When In2O2Te (I4/mmm) is calculated with LAK, the cell volume per atom is 18.5 Å^3/atom.